DFT results

We ran r²SCAN on Al4CoLa (space group Pmma, #51) and found that its avg. Bader vol. (La) is 23.0 Å3, its avg. Bader vol. (Co) is 30.3 Å3 and its avg. Bader vol. (Al) is 13.8 Å3.
When Ni9CeSi4 (space group I4/mcm, #140) is calculated with r²SCAN, the net spin moment is 0.00 μB per atom.
When La2OSeF2 (space group P63/m, #176) is calculated with HSE06, the calculated minimum vertical gap between the valence and conduction bands is 3.59 eV and the calculated band gap in the presence of spin-orbit coupling is 3.49 eV.
We ran r²SCAN on LaIr3B2 (space group P6/mmm) and found that its orbital-resolved DOS at EF for La 5d (eV⁻¹ per La atom) is 0.16, its orbital-resolved DOS at EF for La 4f (eV⁻¹ per La atom) is 0.055, its orbital-resolved DOS at EF for Ir 5d (eV⁻¹ per Ir atom) is 0.38 and its orbital-resolved DOS at EF for B 2p (eV⁻¹ per B atom) is 0.14.
When Ca6Si2Bi (space group Immm, #71) is calculated with r²SCAN, the plasma frequency is 0.91 eV, the √⟨v_F²⟩ is 1.74 ×10⁵ m/s, the resistivity–mean free path product (ρλ) is 112 ×10⁻¹⁶ Ω m², the ħω_p,min is 0.86 eV, the maximum plasma energy ħω_p is 0.94 eV and the ρλ along the most favorable axis is 106 ×10⁻¹⁶ Ω m².
When CsBrF2 (space group R-3m, #166) is calculated with r2SCAN shifted to the HSE06 gap, the n∞ is 1.52, the electronic part of the relative permittivity (εel) is 2.30, the RI at 589 nm is 1.53, the double refraction at long wavelengths is 0.272, the birefringence value (Δn) at λ = 589 nm is 0.294 and the Abbe number is 42.
We ran r²SCAN on GaCo5Mg2Si2 (space group P4/mbm, #127) and found that its maximum ρλ over the transport axes is 49.2 ×10⁻¹⁶ Ω m².
We ran r2SCAN+rVV10 on ZrAg3CsSe4 (space group P-43m, #215) and found that its E above hull is 134 meV/atom, its E_coh is 3.78 eV/atom and its theoretical density is 4.93 g cm⁻³.